Simulation summary

monolayer WSSe (Se side down)/Ag(110) interface | r²SCAN+rVV10 | work per unit area to rigidly separate the interface: 0.668 J/m^2 | interlayer distance: 2.66 angstrom | work function Φ of the contact: 4.16 eV | vacuum level change (sheet-covered minus bare surface): 0.470 eV